When an atomically thin sheet of SnGeSSe [Pm, no. 6] (2 layers) is calculated with GLLB-SC (remark: doubtful), the reciprocal of the direction-averaged inverse hole effective mass is 0.447 m₀. When neutral interstitial sulfur in Sb6SSe2Te6 [Cm, no. 8] (30-atom cell) is calculated with r2SCAN, the calculated largest energy gap near the Fermi level is 0.455 eV and the calculated HOMO-LUMO gap is 0.455 eV. When TiCoGe [P-62m] is calculated with PBE, the heat of formation is -0.6 eV/atom. When a substitutional antimony impurity at the sulfur site in α-HgS (1 in 12) is calculated with PBEsol (remark: doubtful), the net spin magnetization integrated over the cell is 0.107 μB and the maximum local spin moment is 0.022 μB.